{"formula": "shorted metal-ferroelectric-metal structure of Pca2_1 Hf0.5Zr0.5O2(001) with O-terminated RuO2(100) as top and bottom electrodes", "case": "8 cation planes thick, ordered alloy, rutile RuO2 strained to fit the film, abrupt single-domain model, polarization counted from cubic fluorite, with 1/2 O removed and 1/2 F added for each outermost cation at its top interface, polarized toward the top interface", "xc": "RPBE on r2SCAN+rVV10 geometries", "remark": "not checked against measurements; an electrode reconstructed; an energy is sensitive to spin; the reference film became distorted at an interface; includes any change in the interface's reconstruction", "energy change from the stoichiometric interface (relative to O2 and F2 at 0 K, uncorrected) [eV per O replaced]": -1.24}
{"formula": "InP (F-43m) with Hg replacing 1.56% of the In atoms (3.1×10²⁰ cm⁻³)", "case": "periodic array of neutral dopants, at the undoped r2SCAN+rVV10 lattice, no spin-orbit coupling", "xc": "LAK on r2SCAN geometries", "remark": "not checked against measurements", "dopant-induced energy shift of the lowest-lying state split from the valence-band edge [eV]": -0.290, "VBM spectral weight (lowest split component) [%]": 13, "dopant-induced energy shift of the second-lowest-lying state split from the valence-band edge [eV]": 0.092, "spectral weight of the second-lowest sublevel of the split valence band edge [%]": 86}
{"formula": "amorphous Ga-Zn mixed oxide with a molar Ga-to-Zn ratio of 2:1", "case": "O atom (bonded to 2 Ga and 1 Zn at 1.83 to 1.99 Å) (the higher in coupling of 2 such), defect-free, quenched sample 4", "xc": "r2SCAN with semicore states", "remark": "such values missed their lab check; a learned potential made the glass", "¹⁷O quadrupole coupling constant (C_Q) [MHz]": 5.60}
{"formula": "bare GaN(10-10)", "case": "ordered monolayer of the sulfonic acid C18H38O3S (R-SO3H → RSO3* + H*, R = octadecyl, H* on a surface anion), 3.04 molecules per nm², 1 per cell", "xc": "rev-vdW-DF2", "remark": "not checked against measurements", "energy change per molecule on reaction of the gas with the uncoated surface (negative if energy is released) [eV]": -5.16, "grafting energy per unit area from the vapour onto the ungrafted surface (negative = favourable) [eV/nm²]": -15.7}
{"formula": "Y-doped Σ11 (113)[1-10] symmetric tilt grain boundary in fcc Cu", "case": "one solute atom per 0.85 nm²", "xc": "GGA-PBEsol", "remark": "only its sign in r2SCAN was checked against measurements", "change in ideal work of separation per segregant atom, Rice-Wang thermodynamic model, segregant at its most favourable site on either fracture surface (negative if embrittling) [eV]": -1.26}
{"formula": "hexagonal Al1 C1 Ti2", "sg": "No. 194", "case": "MAX-phase structure, in shear on (0001) along [1-100], other stresses relaxed", "xc": "RPBE", "τ_true(γ = 12.2%) [GPa]": 8.53, "τ_true(γ = 12.7%) [GPa]": 8.37, "τ_true(γ = 13.1%) [GPa]": 8.11, "τ_true(γ = 14%) [GPa]": 7.20}
{"formula": "α-Si3N4", "case": "substitutional As on the Si site, on the 6c site with 4 N neighbours at a mean 1.74 Å", "xc": "r2SCAN meta-GGA", "remark": "this charge state isn't settled", "Bader charge of the As atom in charge state -5 [e]": -0.52}
{"formula": "α-cristobalite SiO2(101) with 4.9 single silanols per nm²", "case": "band of the Si-O stretch of OH bonded to Si (one mode per cell) at the reacting site after the step O-Hf(C5H5)(NMe2)(OH)* + H2O → O-Hf(C5H5)(OH)2* + HNMe2 (earlier: HfCp(NMe2)3 binds at O-H and loses NMe2 as HNMe2, then H2O replaces the grafted group's NMe2 with OH, releasing HNMe2), 1.6 nm² cell", "xc": "rev-vdW-DF2", "remark": "not checked against measurements; the product may have lower forms", "integrated IR absorption intensity per cell, polarised along the surface normal [km/mol]": 50}
{"formula": "transformation of HF plus GeF2(OH)(OSiH3) into SiH3(OH) plus GeF3(OH) under aqueous conditions", "case": "undissociated molecules at 1 mol/L in pure water, no explicit solvent", "xc": "ωB97M-V/C-PCM//B3LYP-D4", "remark": "checked against only a few measurements", "Gibbs free energy change for the reaction at 25 °C [kJ mol⁻¹]": -4.9}
{"formula": "dissociation of adsorbed O3 into adsorbed O2 and O on the Rh(211) surface precovered with 1.7 MeCp ligands per nm²", "case": "1.78 nm² cell", "xc": "harmonic transition-state theory on rev-vdW-DF2", "remark": "this method missed its lab check on clean surfaces' barriers; the layer rearranges into a lower form than its reference; it may split as it lands; the layer has a lower arrangement that the search missed; no saddle was found on the path", "base-10 logarithm of the per-site reverse rate constant in s⁻¹ at 300 °C and unit coverages": -10.2}
{"formula": "amorphous Ga-Zn oxide (Ga:Zn = 5:1)", "case": "O atom (neighbours Ga at 1.84 Å (which has 4 O), Ga at 1.84 Å (4 O), Zn at 2.06 Å (4 O); 2.35 Å from the defect) at an O vacancy (charge +2; the missing O was bonded to 3 Ga and 1 Zn; nearest metals Zn at 2.3 Å, Ga at 2.4 Å, Ga at 2.5 Å, Ga at 2.6 Å and Ga at 3.2 Å)", "xc": "r2SCAN with a full core hole", "remark": "such values missed their lab check; a learned potential made the glass; includes a lasting rearrangement of the glass", "shift in the O K-edge absorption threshold with respect to the same atom without the defect [eV]": -0.16, "O K-edge NEXAFS centroid shift referenced to the same atom without the defect [eV]": 0.02}
{"formula": "w-AlN", "case": "substitutional Mo on the Al site, charge -1, spin 2, about C1 symmetry, nucleus: N with 3 Al at 1.86 Å and 1 Mo at 2.12 Å, 2.12 Å from the atom with the most spin", "xc": "HSE06 hybrid DFT", "¹⁴N principal hyperfine coupling constant (smallest in magnitude) [MHz]": -0.86, "intermediate-magnitude principal value of the ¹⁴N hyperfine tensor [MHz]": -0.94, "¹⁴N hyperfine A-tensor eigenvalue with the largest absolute value [MHz]": -3.21, "part of the ¹⁴N hyperfine constant a_iso due to core-electron spin polarization [MHz]": -0.48}
{"formula": "amorphous In-Ga-Zn-O (In:Ga:Zn = 5:1:6)", "case": "O atom (bonded to 1 Ga and 2 Zn; 3.64 Å from the defect) at an O vacancy holding two H (charge 0; as one H on metal and a hydroxyl; the missing O was bonded to 2 In and 1 Ga; nearest metals Ga at 1.9 Å, In at 2.3 Å, In at 2.5 Å, Zn at 3.2 Å and Zn at 3.8 Å)", "xc": "HSE06 on r2SCAN geometries", "remark": "such values missed their lab check; a learned potential made the glass; it may ionize in a larger cell", "¹⁷O quadrupole coupling constant (C_Q) [MHz]": 2.82}
{"formula": "clean MgO(100) surface with an adsorbed Sb_3 cluster", "case": "lowest form found, unreacted with the surface", "xc": "r2SCAN+rVV10", "remark": "this method missed its lab check; the flat form isn't level", "island binding energy per atom with respect to well-separated adatoms (> 0 if bound) [eV]": 1.46, "adatom detachment energy (one atom, final state an isolated adatom) [eV]": 2.18, "E_b/n relative to isolated gas-phase atoms (positive = bound) [eV]": 2.14}
{"formula": "amorphous In-Zn mixed oxide with a molar In-to-Zn ratio of 5:1", "case": "O vacancy with one H 2.6 Å away (charge 0; as H on metal; the missing O was bonded to 3 In; the metals nearest to the vacant site are In at 2.0 Å, In at 2.1 Å, In at 2.3 Å, Zn at 3.3 Å and Zn at 3.3 Å)", "xc": "HSE06 hybrid DFT", "remark": "not checked against measurements; a learned potential made the glass; it may ionize in a larger cell", "energy measured from the midpoint of the two neighbouring charge states' energies (never thermodynamically stable if positive) [eV]": 0.94}
{"formula": "product-side complex on the gas-phase ligand-exchange pathway from ZrCl4 + GeH4 to ZrHCl3 + GeH3Cl", "case": "singlet", "xc": "ωB97X-D3(BJ)", "entropy relative to the separated reactants at 298 K and 1 bar [J/(mol K)]": -116.1, "Hirshfeld charge of the first reactant fragment [e]": -0.11}
{"formula": "gas-phase abstraction ScCp2Cl + H → ScCp2 + HCl", "xc": "ωB97X-D3(BJ)", "distance between the Sc and Cl atoms of the reacting bond in the first reactant [Å]": 2.37, "Mayer bond order of the reacting Sc-Cl bond in the first reactant": 1.00, "atomic charge of Sc in the first reactant from Hirshfeld population analysis [e]": 0.44}
{"formula": "[Au(SO4)2(H2O)2]⁻ in aqueous solution", "case": "square planar, singlet, ligand bound by 2 sulfuryl O; ligand, in any protonation state: sulfate", "xc": "B3LYP-D4/C-PCM with no outer waters", "highest harmonic frequency [cm^-1]": 3706}
{"formula": "orthorhombic Al1 Lu2 Ni2", "sg": "No. 71", "case": "averaged over orientations, single crystal with fully diffuse surfaces", "xc": "r2SCAN+SOC + a Boltzmann size-effect model", "remark": "not checked against measurements; its bulk resistivity comes from a calculation that missed its lab check", "ρ_film (5 nm, 295 K) [μΩ-cm]": 45.4, "ρ_film (10 nm, 295 K) [μΩ-cm]": 36.0, "ρ_film (20 nm, 295 K) [μΩ-cm]": 31.1, "ρ_film (50 nm, 295 K) [μΩ-cm]": 28.3}
{"formula": "amorphous Ga-Zn mixed oxide with a molar Ga-to-Zn ratio of 1:2", "case": "Zn atom (bonded to 4 O; 3.74 Å from the defect) at an O vacancy holding one H (charge +1; as H on metal; the missing O was bonded to 2 Ga and 1 Zn; nearest metals Zn at 1.9 Å, Ga at 2.0 Å, Ga at 2.4 Å, Zn at 3.2 Å and Ga at 3.3 Å)", "xc": "r2SCAN meta-GGA", "remark": "such values missed their lab check; a learned potential made the glass", "C_Q(⁶⁷Zn) [MHz]": 31.5, "electric field gradient asymmetry parameter": 0.40}
{"formula": "a-Al2O3/a-InGaZnO4 stack", "case": "Zn atom (bonded to 4 O at 1.87 to 2.16 Å; 2.3 Å from the defect's centre; 0.8 Å into the amorphous InGaZnO4 from the interface) at an O vacancy (charge +2; 0.2 Å into the amorphous InGaZnO4 from the interface) in a stack", "xc": "HSE06 hybrid DFT", "remark": "one small model of the interface; includes a wider rearrangement of the stack", "ground-state IAO charge of Zn [e]": 1.54}
{"formula": "orthorhombic Hf1 O2", "sg": "No. 29", "case": "substitutional Si on the Hf site paired with substitutional Zr on the Hf site, charge +1, spin 1/2, about C1 symmetry, nucleus: Si with 6 O at 1.78 to 1.87 Å, part of the defect, 1.78 Å from the atom with the most spin", "xc": "r2SCAN on HSE06 geometries", "remark": "the electron may be partly the host's own", "∫(ρ↑ − ρ↓) dV over the atom's Voronoi cell [electrons]": -0.013}
{"formula": "first intermediate of NH3-assisted hydrolysis of the Ge-Si bond of the SiGe cluster model Ge(SiH3)2(OH)-SiH3 in aqueous solution", "case": "3 further explicit waters, etchant at 1 mol/L, associative path; at this point: adduct", "xc": "ωB97M-V/SMD//B3LYP-D4", "Ge–Si(leaving group) Wiberg bond index": 0.97, "IAO partial charge of the central Ge [e]": 0.32, "intrinsic atomic orbital (IAO) charge of the departing silicon [e]": 0.43}
{"formula": "fluorinated anatase TiO2(001), with 4.7 terminal F per nm², after adsorbing 3.1 HF per nm²", "case": "1.28 nm² cell", "xc": "r2SCAN+rVV10", "remark": "a rebuilt layer, which a real surface needn't reach; from a provisional projection", "mean ICOHP per H-O bond, added H with 1 O neighbors [eV]": -9.15, "mean hydrogen–oxygen bond order (ICOBI) for added hydrogen bound to 1 O": 0.75}